| Formula | Space group | Case | Functional | Remark | Emission width at 300 K (hole capture at charge 0) [eV] |
|---|---|---|---|---|---|
| cubic ordered In₀.₇₅Al₀.₂₅As | P4̄3m, no. 215 | substitutional Mo impurity at the In site, an ordered alloy | HSE06 | - | 0.25 |
| tetragonal PbTiO3 | P4mm | Y on Pb's site | DD-RSH-CAM | this method missed its lab check on levels | 0.71 |